First-principles data

With DFT (LDA), we obtain for neutral Si on the Se site (site 2 of 2) in Y₄SiSe₃ (space group I4/mmm, tetragonal) (cell size N_atoms = 32) a DOS within ~0.4 eV of E_F of 0.299 states/eV per atom. Calculations on a freestanding sheet of HfS₂ (space group R-3m, rhombohedral) (1 ML) with DFT (LDA) yield a conduction-band effective mass of 0.41 m0. Calculations on Lu on the Gd site in CuGd₂RbS₄ (space group Cmcm, orthorhombic) (with 12.5% lutetium) with DFT-PBEsol yield a calculated widest band gap in the vicinity of the Fermi level of 0.782 eV and a calculated gap between the highest occupied and lowest unoccupied levels of 0.782 eV. Calculations on HfS₂Cl₂ (space group C2/m, monoclinic) with rev-vdW-DF2 yield a formation energy of -1.6 eV per atom.